Crystal; System; Functional; Remark; Energy gained on binding H from an interstitial site 6.5 Å deep in the Si (positive if bound), with EF at the Si valence-band maximum [eV]; E_bind w.r.t. interstitial H lying 6.5 Å into the Si (mid-gap Fermi energy in Si, positive for exothermic binding) [eV]; Eb (relative to H_i at 6.5 Å depth in Si, EF = EC of Si, positive if bound) [eV]
Si dangling bond (backed by two Si and one O) with added H near the interface of Al-doped HfO2/SiO2 on Si(001); in the silicon layer, 0.5 Å away from interface 4 with SiO₂, bottom (001) face; HSE06; "one site in one model; a lower structure may be missing; this method missed its lab check"; 1.94; 2.78; 2.64